Q: What does DFT (PBEsol) give for Al2Ga2NP3 (space group R3m) (at 3 GPa)?
A: The relative volume change is -2.962 %.

Task: estimate the DFT (PBE) result for Ni3Cu3Sn2 (space group R-3m) (at 5 GPa).
Answer: relative volume change -3.316 %

Q: What does DFT (r2SCAN) give for W3Mo5N8 (space group P-3m1) (at 6 GPa)?
A: The relative volume change is -1.527 %.

Task: estimate the DFT (PBEsol) result for Sb3GaAs4 (space group P3m1) (at 3 GPa).
Answer: relative volume change -7.287 %

Task: estimate the PBE+D3(BJ) result for ordered WSe0.5Te1.5 (space group P-3m1) (at 1 GPa).
Answer: relative volume change -1.894 %

Q: What does DFT (r2SCAN) give for Pb2BiNbO6 (space group P4/mmm) (at 2 GPa)?
A: The relative volume change is -1.520 %.

Q: What does DFT (PBEsol) give for GaAlN2 (space group P3m1) (at 5 GPa)?
A: The relative volume change is -2.399 %.

Q: What does DFT (PBE) give for MoRe (space group P3m1) (at 4 GPa)?
A: The relative volume change is -1.378 %.

Task: estimate the rev-vdW-DF2 result for PbGe2C (space group P3m1) (at 2 GPa).
Answer: relative volume change -2.764 %

Q: What does DFT (PBEsol) give for MnFeCo3Ni3 (space group P-4m2) (at 3 GPa)?
A: The relative volume change is -1.494 %.

Q: What does DFT (PBEsol) give for Lu2CoAl8 (space group P4/mmm) (at 12 GPa)?
A: The relative volume change is -9.602 %.